Simulation summary

α-cristobalite SiO$_{2}$(101) surface with 4.9 single silanol groups per nm², N atom (in C16H41HfN4; bonded to 2 C and Hf; N-C 1.45 to 1.46 Å, N-Hf 2.03 Å; one of 2 alike) of reacted Hf(NEt2)4 (turned into C16H41HfN4 (with H from the slab, on O)), adsorbate coverage of 0.61 per nm² by r²SCAN+rVV10 (remark: other products may be lower) → vertical offset Δz from the highest non-H atom of the pre-adsorption surface 2.0 Å
4H-SiC(0001), with one OH on each top Si atom, etch step (*C)3Si(OH) + HF(g) + HF(g) → (*C)3SiF + HF(g) + H2O(g) (HF replacing OH, with a second HF as the proton's relay), 0.98 nm^2 surface supercell by ωB97M-V//r²SCAN+rVV10 (remark: r2SCAN+rVV10 missed its lab check on barriers; on the hexagonally stacked one of this polytype's two terraces) → reaction barrier with respect to the adsorbed reactant 2.03 eV, transition-state energy relative to the separated reactants 1.06 eV, transition-state energy relative to the adsorbed products 2.13 eV
loss of H⁺ from [Cu(C$_{2}$H$_{8}$N$_{2}$)(H$_{2}$O)$_{3}$]²⁺ to form [Cu(C$_{2}$H$_{8}$N$_{2}$)(OH)(H$_{2}$O)$_{2}$]⁺ in aqueous solution, ligand, in any protonation state: ethylenediamine by PBE0-D3(BJ)/SMD//B3LYP-D4 with 12 explicit outer waters (remark: the same calculation in ωB97M-V/SMD missed its lab check; the method's mean absolute error on like measurements is 2.2 log units) → pK_a at 25 °C 6.2
bare RuAl(110), surface Ru atom (bonded to H, 6 Al and 4 Ru, and to Si of the adsorbate; 0.1 Å above the adsorbate-free surface's top heavy atom) beside reacted SiH2I2 (split into SiH (on Ru), H (on Ru), I (on Ru) and I (on Al and Ru)), coverage 1.00 per nm² by r²SCAN ΔSCF on r²SCAN+rVV10 geometries (remark: its lab check passed, but had no case like this; its calibration, in a metal, may not carry over; other products may be lower) → E$_{B}$(Ru 3d5/2) (E$_{F}$ = 0, calibrated to one experimental line) 279.06 eV
ZnO in P6$_{3}$mc, interstitial Na atom at the (11-20) PSF, displacement vector 1/2[1-101], charge state +1 by PBEsol on r²SCAN geometries (remark: not checked against measurements) → minimum segregation energy over the fault sites (E$_{seg}$ < 0 when bound) -1.618 eV
gas-phase reaction CdMe2 → CdMe + Me by PBE0-D3(BJ) (remark: the same calculation in ωB97M-V missed its lab check) → enthalpy of bond dissociation at 298 K 254.0 kJ/mol, ΔrS(298 K, 1 bar) 152 J/(mol K)
gaseous arsenic trichloride (AsCl3), As atom (bonded to 3 Cl), isolated molecule by HSE06 ΔSCF on r²SCAN+rVV10 geometries (remark: its lab check passed, but lacked some of these elements) → XPS chemical shift of As 3d5/2 vs. As bonded to 3 H in AsH$_{3}$(g) 2.66 eV
clean Mo(110) surface, tetrakis(dimethylamido)hafnium adsorbed on a full inhibitor layer of 3-hexyne (bound by hexyne → C6H9* + ½ H2; 3.3 per nm²), 1.54 nm² slab cell, gas phase at 10 Pa by transition-state theory on rev-vdW-DF2//r²SCAN+rVV10 (remark: not checked against measurements; with estimated vibrations) → log10 θ$_{eq}$ of the intact molecule at 250 °C, neglecting reactions -10.1